{"compound": "amorphous In-Zn-O with In:Zn = 1:5", "system": "O atom (bonded to 1 In and 3 Zn; 2.86 Å from the defect) at interstitial H (charge +1; as a hydroxyl; nearest metals Zn at 2.3 Å, Zn at 2.4 Å, In at 2.5 Å, In at 2.7 Å and Zn at 2.9 Å)", "method": "DFT-r2SCAN", "remark": "such values missed their lab check; a learned potential made the glass", "¹⁷O QCC (C_Q) [MHz]": 1.86, "asymmetry parameter of the nuclear quadrupole interaction": 0.53}
{"compound": "bond-breaking step (CH₃)₂NNH₂* → CH₃N(CH₂)NH₂* + hydrogen adatom on iridium (111) with a preadsorbed CH₂CHCH₂ density of 2.9 nm⁻²", "system": "in-plane cell area 1.03 nm²", "method": "RPBE//rev-vdW-DF2", "remark": "the layer rearranges into a higher form than its reference, and a lower one may exist; the reactant is unbound in this method, so this means little", "activation barrier relative to the adsorbed reactant [eV]": 0.67}
{"compound": "2H-molybdenum disulphide", "space_group": "P6₃/mmc", "system": "pair made of a Re dopant on a Mo site and interstitial H, 2H polytype, at the measured lattice, charge 0, Cs symmetry, local vibrational mode: the 3rd highest of 3, a bend or wag of H across its bond to S", "method": "DFT-r2SCAN", "wave number within the harmonic approximation [cm-1]": 718, "harmonic frequency with the defect's H replaced by D [cm-1]": 517, "ω_harm (³²S → ³⁴S, one atom 1.39 Å from the defect H) [cm-1]": 717}
{"compound": "cobalt", "space_group": "Fm3̄m", "system": "adsorbed N* on the (111) facet, (332) vicinal, no reconstruction, B step close-packed with triangular microfacet, terrace 11.3 Å, θ = 1 N per 7.3 Å of step, step-bound N, Co coordination 1 (terrace), 1 (step edge), 2 (step foot)", "method": "RPBE on rescaled PBEsol geometries", "remark": "not checked against measurements", "ΔE vs. lowest-energy terrace site [eV]": 0.00}
{"compound": "gas-phase oxidative addition Ir(MeCp) + H2S → IrH(MeCp)(SH)", "method": "ωB97X-D3(BJ)", "S(products) − S(reactants) at 298 K and 1 bar [J/(mol K)]": -172.9, "ΔZPE of reaction [kJ mol⁻¹]": 13.6}
{"compound": "boundary diffusion of Sc in hcp Ru along the (101̄2)[12̄10] symmetric tilt boundary", "method": "RPBE", "remark": "the same calculation in r2SCAN missed its lab check", "Sc_Ru–V_Ru pair migration barrier along [12̄10] [eV]": 2.25, "Sc_Ru–V_Ru pair migration barrier along [101̄1̄] [eV]": 3.04}
{"compound": "aqueous-phase HF attack cleaving the Mo–N linkage of the MoO₂(OH)-NHMoO₂OH cluster representing an oxidized molybdenum nitride surface", "system": "3 additional explicit H₂O, etchant at 1 mol L⁻¹, path starting with binding of the new group at the metal center", "method": "PBE0-D3(BJ)/SMD//B3LYP-D4", "remark": "this method missed its lab check; includes the metal's uptake of water; the metal may hold too few waters; forms with a further bridge, which can be much lower, were left out", "ΔG(separated reactants → reactant complex) at 25 °C [kJ mol⁻¹]": 9.4, "relative Gibbs energy of TS1 (Mo-F bond forming and H transfer, 25 °C, separated reactants taken as zero) [kJ mol⁻¹]": 14.6, "intermediate free energy referenced to the free reactants (bond not yet broken, entering group other than water bonded to the metal, 25 °C) [kJ mol⁻¹]": -25.3, "ΔG‡(TS2) with respect to the separated reactants for Mo–N bond scission at 25 °C [kJ mol⁻¹]": -10.4, "relative Gibbs energy of the post-reaction complex (25 °C, separated reactants as zero) [kJ mol⁻¹]": -78.8}
{"compound": "isolated Zn atom adsorbed at the B-type ledge of Cu(111) (triangular microfacet geometry)", "method": "transition-state theory on r2SCAN+rVV10", "remark": "this method missed its lab check on barriers; the prefactor is assumed, and may be tenfold off", "step-down rate per path via exchange with a step-edge atom at 25 °C [s⁻¹]": 5e+08, "step-down rate per path via exchange with a step-edge atom at 100 °C [s⁻¹]": 2.5e+09, "step-down rate per path via exchange with a step-edge atom at 250 °C [s⁻¹]": 1.6e+10, "step-down rate per path via exchange with a step-edge atom at 400 °C [s⁻¹]": 4.5e+10}
{"compound": "freestanding HfO₂ membrane with (1̄11) faces and 6 cation layers, derived from the monoclinic P21/c polymorph", "system": "with 2 H2O taken up on each face, doped with 2 N for O and 1 O vacancy per 44 Å² cell, dopants in the middle layers", "method": "LDA on r2SCAN+rVV10 geometries", "remark": "not checked against measurements; sensitive to the arrangement of H", "absolute value of the change in the vacuum potential jump on dopant incorporation [eV]": 0.27}
{"compound": "a 3-atom Nb cluster on W(110), with half a layer of O in threefold hollows (2×1)", "system": "lowest form found, including any reaction with the surface", "method": "r2SCAN+rVV10", "remark": "it reacts with the surface, and a lower structure may well be missing", "shortest Nb-Nb bond length in the cluster [angstrom]": 3.02, "closest contact with a surface O atom [angstrom]": 1.89, "overall charge state of the cluster from Bader charge analysis [e]": 4.41, "net spin magnetisation of the cluster by Hirshfeld partitioning [Bohr magnetons]": 0.0, "cluster/support interaction energy with the isolated cluster kept at its adsorbed geometry (positive for attraction) [eV]": 17.52}
{"compound": "amorphous Ta₂O₅ with 4.7 OH groups/nm²", "system": "surface Ta atom (bonded to 5 O, and to O of the adsorbate; 1.9 Å below the adsorbate-free surface's top heavy atom) beside reacted acetic acid (split into C2H3O2 (on Ta) and H (on O)), adsorbed at a surface density of 0.79 × 10¹⁴ per cm²", "method": "PBEsol ΔSCF on r2SCAN+rVV10 geometries", "remark": "its lab check passed, but had no case like this; one small patch, and a learned potential made the glass; the surface is metastable, as it has a lower form; its calibration, in a metal, may not carry over; other products may be lower; less sure for a transition metal in a compound", "binding energy Eb of the tantalum 4f7/2 level with respect to the vacuum level of the surface without adsorbates (calibrated to one measured line) [eV]": 30.57}
{"compound": "aluminum arsenide", "system": "pair made of a Be dopant on an Al site and an As vacancy defect, charge 0, atom: Be with 3 As at 2.21 to 2.22 Å, part of the defect", "method": "r2SCAN ΔSCF", "remark": "such values missed their lab check, which had only other elements; one k-point can split like atoms by about 0.3 eV; less sure, as charge may have moved towards the hole", "Be 1s XPS chemical shift vs. Be on the Al site (q = -1) [eV]": 0.82}
{"compound": "antiparallel bilayer made of MgBr₂ lying on GaSe, transformed by interlayer sliding from AbbA BaC stacking into AbbA CbA stacking", "system": "sites labeled bottom to top, uppercase for anions and lowercase for cations, strained to the same lattice parameter", "method": "DFT (LDA)", "remark": "not checked against measurements; the LDA lacks long-range dispersion", "interlayer binding energy (in AbbA CbA stacking) [meV/Å²]": 7.59}
{"compound": "fluorinated alpha-Al₂O₃(0001), 15.3 F/nm²", "system": "ligand transfer F* + GaCl3 → Cl* + GaFCl2, which hands Cl to a top Al atom (originally bonded to 3 O and 3 F), surface area of 1.37 nm² per cell", "method": "ωB97M-V//r2SCAN+rVV10", "remark": "r2SCAN+rVV10 missed its lab check on barriers; a surface atom is also pulled from its site; the product has a lower form", "effective barrier including desorption, defined as the largest rise from any state to a later state [eV]": 3.52}
{"compound": "amorphous In-Ga-O with In:Ga = 1:2", "system": "In atom (bonded to 6 O; 2.55 Å from the defect) at interstitial H (charge +1; as a hydroxyl; nearest metals Ga at 2.4 Å, Ga at 2.5 Å, In at 2.5 Å, Ga at 2.6 Å and In at 2.8 Å)", "method": "HSE06 on r2SCAN geometries", "remark": "such values missed their lab check, which had only other elements; a learned potential made the glass", "¹¹⁵In quadrupolar coupling constant C_Q [MHz]": -229}
{"compound": "amorphous ZrO2", "system": "reaction Zr-O + HBr → Zr-Br + H-O of one molecule with one Zr-O bond, at one 2.01 Å bond picked for a low product, with the attacked Zr bonded to 7 O, and the leaving O to 2 Zr at an angle of 146° to the bond", "method": "PBE0-D3(BJ) on r2SCAN+rVV10 geometries", "remark": "a learned potential made the glass", "computed zone-center band gap of the bare supercell before adding the molecule [eV]": 5.81}
{"compound": "diamond-cubic Ge", "space_group": "Fd-3m", "system": "Si on Ge's site next to interstitial H, net spin 0 μB at charge +1 and 1 μB at charge 0", "method": "DFT-HSE06", "remark": "one charge is never the lowest (negative U); such barriers missed their lab check, and real ones can be far lower", "classical thermal barrier for hole capture from the 1D configuration-coordinate model, starting charge state 0 [eV]": 1.59}
{"compound": "adsorbed H atom on Si-terminated tetragonal WSi₂(112) in the presence of preadsorbed I (5.6 atoms nm⁻²)", "system": "in-plane cell area 1.24 nm²", "method": "rev-vdW-DF2", "remark": "this method missed its lab check on clean surfaces; the surface itself rearranges; the layer has a lower arrangement that the search missed; may include a further rebuilding of the surface", "E_f [reference species: H₂(g)] [eV]": -0.24, "change in adsorption energy relative to the clean surface (positive = weaker binding) [eV]": 0.33}
{"compound": "4H-SiC(112̄0)/SiO₂ interface structure", "system": "C atom (bonded to 1 C at 1.51 Å and 3 Si at 1.96 to 1.99 Å; 1.6 Å from the defect's centre; 5.5 Å into the 4H-SiC from the interface) at a Si vacancy (charge +2; 6.8 Å into the 4H-SiC from the interface) in a stack", "method": "r2SCAN ΔSCF on HSE06 geometries", "remark": "atoms' shifts narrowly missed their lab check; one small model of the interface; atoms move off their sites", "C 1s core-level shift (CLS) referenced to the same atom in the defect-free cell [eV]": 1.80}
{"compound": "HfF4(100)", "system": "ligand transfer F* + Al(CH3)3 → CH3* + AlF(CH3)2, which hands CH3 to a top Hf atom (originally bonded to 6 F; already with 2 CH3 in place of as many F), 1.52 nm² cell", "method": "r2SCAN+rVV10", "remark": "the saddle covers only part of the step; the saddle may be that of another motion", "r(C-Hf) at the TS, bond formed [angstrom]": 2.27, "r(Al-F) at the TS, bond formed [angstrom]": 2.94, "Al-C separation at the saddle point (bond broken in the reaction) [angstrom]": 3.50, "minimum possible magnitude of the TS imaginary frequency [cm-1]": 79}
{"compound": "zinc(II) oxide", "system": "pair made of a Cu dopant on a Zn site and a Si dopant on a Zn site, C1-symmetric defect with net charge +2", "method": "DFT-r2SCAN", "average distance between the defect Si atom and 4 neighboring O atoms [angstrom]": 1.661, "net integrated spin magnetization [Bohr magnetons]": 1}
{"compound": "the reaction Rh(acac)(CO)2* → Rh(acac)(CO)* + CO* on Rh(211) precovered with 7.3 CO per nm²", "system": "1.78 nm² cell, acac: acetylacetonate", "method": "harmonic transition-state theory on rev-vdW-DF2", "remark": "this method missed its lab check on clean surfaces' barriers; may be too fast, as any rise to the separated fragments isn't counted", "log10(k1/s⁻¹), forward step, T = 200 °C": 11.0, "log10(k1/s⁻¹), forward step, T = 300 °C": 11.4, "log10(k1/s⁻¹), forward step, T = 400 °C": 11.6, "log10 of the reactive sticking probability at 300 °C, assuming no blocking by the layer": 0.0}
{"compound": "one Nb adatom on free-standing monolayer h-BN carrying a single Stone-Wales defect", "system": "at the site of strongest binding", "method": "r2SCAN+rVV10", "remark": "the atom heals the defect", "height above the mid-plane of the sheet [angstrom]": 2.37, "Bader partial charge of niobium [e]": 0.21, "Nb magnetic moment (Hirshfeld) [Bohr magnetons]": 4.32, "total spin moment of the cell [Bohr magnetons]": 5, "shortest Nb–N interatomic distance [angstrom]": 2.34}
{"compound": "amorphous InGaZnO₄ with 6.9 OH groups/nm²", "system": "surface Ga atom (bonded to 3 O, and to N of the adsorbate; 1.1 Å below the adsorbate-free surface's top heavy atom) beside intact adsorbed SiH2(NEt2)2, adsorbed at a surface density of 0.43 × 10¹⁴ per cm²", "method": "PBEsol ΔSCF on r2SCAN+rVV10 geometries", "remark": "its lab check passed, but had no case like this; one small patch, and a learned potential made the glass; the surface is metastable, as it has a lower form; its calibration, in a metal, may not carry over; at best metastable, as a reacted form is lower; a bond of the surface opens", "binding energy Eb of the gallium 2p3/2 level with respect to the vacuum level of the surface without adsorbates (calibrated to one measured line) [eV]": 1121.99}
{"compound": "dimolybdenum carbide", "space_group": "Pbcn", "system": "interstitial B diffusion, slowest direction, parallel to [010]", "method": "r2SCAN+rVV10 + harmonic transition-state theory on rescaled r2SCAN geometries and vibrations", "remark": "not checked against measurements; one saddle of the network is mostly a move of host atoms, with an assumed prefactor; most of the impurity would be trapped at vacancies, so a measured diffusivity would be lower", "log₁₀ D (D in m²/s) at 100 °C": -44.1, "log₁₀ D (D in m²/s) at 400 °C": -27.1, "log₁₀ D (D in m²/s) at 800 °C": -19.2, "diffusion Ea (local Arrhenius slope, 400 °C) [eV]": 2.83, "log₁₀[D₀/(m² s⁻¹)] at 400 °C": -5.8}
{"compound": "amorphous Ga-Zn-O with Ga:Zn = 1:1", "system": "Zn atom (with a share of the trapped electrons; neighbours O at 1.91 and 1.99 Å; nearest metal Ga at 2.35 Å; 4.66 Å from the defect) at interstitial H (charge -1; as a hydroxyl; nearest metals Ga at 2.5 Å, Zn at 2.6 Å, Zn at 2.7 Å, Ga at 2.7 Å and Ga at 3.6 Å)", "method": "r2SCAN ΔSCF", "remark": "not checked against measurements; a learned potential made the glass; metals trap two of the electrons; includes a lasting rearrangement of the glass; without the cell's charged background, about 0.2 eV higher per unit of positive charge", "ΔBE(Zn 2p) relative to the Zn mean in the defect-free film [eV]": 0.13}
{"compound": "TaN(0001) (θ phase), NH-terminated with every next-layer N site filled by NH", "system": "reaction N-H* + Hf(NMe2)4 → N-Hf(NMe2)3* + HNMe2 (first ligand exchange), A = 0.89 nm² per surface cell", "method": "RPBE//r2SCAN+rVV10", "remark": "r2SCAN+rVV10 missed its lab check on barriers; a higher saddle may lie on the way; crowded by its periodic images; its electronic state is in doubt", "Ea from the adsorbed state [eV]": 2.23, "transition state energy with respect to the isolated reactants [eV]": 3.11, "reverse barrier height with respect to the products in their adsorbed state [eV]": 0.34}
{"compound": "SiCl₄* → SiCl₃* + Cl* on Mo₃Si(110), Si-terminated, 3.7 N(CH₃)₂ nm⁻² precoverage", "system": "in-plane cell area 1.35 nm²", "method": "rev-vdW-DF2", "remark": "this method missed its lab check on clean surfaces' barriers; the search may have missed a lower arrangement of the layer; DFT didn't follow the whole path; the clean surface's value is doubtful", "ETS(covered) − ETS(clean), both relative to the gas phase [eV]": 1.02}
{"compound": "amorphous Si3N4 with 4.3 F and 4.3 NH per nm²", "system": "etch step (*N)SiF3 + Cl(g) → *N• + SiClF3(g) (Cl• breaking the last Si-N back bond, from the Si side; once the site has reacted with 2 HF), site with one Si atom initially bonded to three F (1.57, 1.58, 1.58 Å) and one N (1.67 Å), 1.16 nm² surface cell", "method": "HSE06-D3(BJ)//r2SCAN+rVV10", "remark": "not checked against measurements; its edge-sharing tetrahedra may be unusually reactive; one patch of a glass that a learned potential made; one site of one small amorphous model; the product is barely a minimum; the surface is metastable, as it has a lower form; without the halogen atom's spin-orbit coupling", "reaction energy from the separated reactants to the adsorbed products, before desorption [eV]": 0.12}
{"compound": "zinc-blende InP", "space_group": "F-43m", "system": "interstitial P, charge +3, Td symmetry, atom: the defect's P, with 4 P as neighbours", "method": "DFT-r2SCAN", "remark": "further local modes may be missing; may depend on the cell's size and k-points", "largest principal self-force constant with all other atoms frozen [eV/Å²]": 6.88, "middle eigenvalue of the on-site force-constant matrix with all other atoms held fixed [eV/Å²]": 6.73, "on-site force constant along the softest direction (all other atoms fixed) [eV/Å²]": 6.69}
{"compound": "molybdenum on the silicon site near the a-SiO₂/1L-MoS₂ interface", "system": "at a depth of 4.2 Å in amorphous SiO₂ from interface 2, 4-fold coordinated by O", "method": "HSE06+D3(BJ)", "remark": "one site in one model; this method missed its lab check", "vertical +1 → 0 transition level above the valence band maximum of monolayer MoS₂ [eV]": 1.64, "Franck-Condon relaxation energy in charge state 0 after the vertical transition from +1 [eV]": 1.10, "vertical 0 → +1 transition level above the valence band maximum of monolayer MoS₂ [eV]": -0.03, "Franck-Condon relaxation energy in charge state +1 after the vertical transition from 0 [eV]": 0.58, "1D configuration coordinate offset ΔQ, charge states +1/0 [amu^½ Å]": 3.8}
{"compound": "the gas-phase dissociation La(NH2)(OEt)2⁻ → La(OEt)2⁻ + NH2", "method": "ωB97M-V//ωB97X-D3(BJ)", "remark": "not checked against measurements", "dissociation energy D_0 [eV]": 3.60}